Computed values

formula  space group  system  functional  remark  result
tetragonal ordered Sn<sub>0.2</sub>Si<sub>0.8</sub>C  I-4m2  -  GGA-PBEsol  doubtful  reciprocal of the direction-averaged inverse hole effective mass 0.528 m_e
hexagonal GdFe<sub>6</sub>Ag<sub>2</sub>Sn<sub>4</sub>  P6/mmm  -  PBE+U  -  volume per atom 17.1 Å3/atom
Sn4Se5S3  Cm  +0.5% uniaxial strain along [100]  PET-OMat-S+D3(BJ) (machine-learned potential)  -  ΔE vs. the undeformed cell 0.130 meV atom⁻¹; applied uniaxial stress (σ > 0 for tension) 0.327 GPa
MnFe2Pt4Ni5  Pmmm  +2% uniaxial strain along [100]  GGA-PBEsol  -  N(E) within ~0.4 eV of E<sub>F</sub> 0.882 states/eV per atom; electron spin polarization in an energy window around E<sub>F</sub> -32.27 %; highest spin moment of any atom 3.417 Bohr magnetons; ΔE vs. the undeformed cell 2.928 meV atom⁻¹; applied uniaxial stress (σ > 0 for tension) 3.779 GPa
trigonal ordered Ga<sub>0.625</sub>Al<sub>0.375</sub>Se  P3m1  +3.38% shear strain between [1-100] and [0001]  PBE+D3(BJ)  -  ⟨d<sub>NN</sub>⟩ 2.467 angstrom; minimum first-shell coordination distance d<sub>min</sub> of Al 2.457 angstrom; distance from Al to its farthest first-shell neighbor 2.494 angstrom
monoclinic Sn<sub>3</sub>S<sub>2</sub>Se<sub>4</sub>  C2/m  +1.5% biaxial strain in the (100) plane  PET-OMAD-S+D3(BJ) (machine-learned potential)  -  volume per atom 23.0 Å3/atom
hcp Fe  P63/mmc  +1.5% uniaxial strain along [11-20]  EAM (force field)  without LO-TO splitting  highest-frequency Γ mode without LO–TO splitting 261 1/cm
titanium(II) bromide  -  two-dimensional crystal, +2.4% uniaxial strain along a shortest lattice vector  r²SCAN  -  lattice constant a 3.510 angstrom; unit-cell parameter b 6.176 angstrom; ⟨d<sub>NN</sub>⟩ 2.602 angstrom; thickness d from the bottommost to the topmost atom 3.762 angstrom; minimum first-shell coordination distance d<sub>min</sub> of Br 2.575 angstrom; distance from Br to its farthest first-shell neighbor 2.840 angstrom